* Mo3 W4 [Fmm2], +2% uniaxial strain along [010], other dimensions held: PET-MAD-S 1.6 (machine-learned potential) energy relative to the unstrained cell 7.033 meV/atom, uniaxial stress, positive in tension 7.023 GPa
* NiCu7 [Fm-3m], +2% biaxial strain in the (001) plane, other dimensions held: GFN1-xTB (tight binding) energy relative to the unstrained cell 5.828 meV/atom, mean in-plane stress, positive in tension 2.764 GPa
* Bi1 Ge1 Sb1 Te4, two-dimensional structure, +2% biaxial strain in its plane: PET-OMat-S (machine-learned potential) energy relative to the unstrained cell 4.359 meV/atom, mean in-plane stress, positive in tension 1.459 N/m
* Co5 Fe4 Ni1 [P4/mmm], -3% uniaxial strain along [100]: EAM (force field) energy relative to the unstrained cell 1.679 meV/atom, uniaxial stress, positive in tension -1.623 GPa
* C1 Hf1 N2 Ti2 [P3m1], -1.5% biaxial strain in the (11-20) plane: PET-OMAD-S (machine-learned potential) energy relative to the unstrained cell 7.615 meV/atom, mean in-plane stress, positive in tension -8.156 GPa
* 3C-gallium(III) phosphide, +2% biaxial strain in the (110) plane, other dimensions held: GFN1-xTB (tight binding) energy relative to the unstrained cell 8.918 meV/atom, mean in-plane stress, positive in tension 3.022 GPa
* As4 Mg3 Y2 [P-43m], +0.75% biaxial strain in the (001) plane: MACE-MPA-0 (machine-learned potential) energy relative to the unstrained cell 0.816 meV/atom, mean in-plane stress, positive in tension 0.589 GPa
* La2 Pd3 Pt3 [P-4m2], +2% biaxial strain in the (100) plane, other dimensions held: PET-OMAD-S (machine-learned potential) energy relative to the unstrained cell -2.387 meV/atom, mean in-plane stress, positive in tension -0.786 GPa